Computed values

β-Si3N4 (P63/m), Ti on Si's site next to a vacancy of N, charge -2, spin 1/2, on the N site with 3 Si at a mean 1.74 Å, about Cs symmetry, nucleus: N with 2 Si at 1.67 Å and 1 Ti at 2.01 Å, 2.01 Å from the atom with the most spin, mean of 2 alike
functional: DD-PBE0 on HSE06 geometries
isotropic ¹⁴N hfcc: -2.92 MHz
nitrogen-14 anisotropic hyperfine parameter (A∥ − a)/2: -0.36 MHz
¹⁴N nuclear quadrupole coupling constant: 1.34 MHz
spin density integrated over the atom's Voronoi cell: 0.008 electrons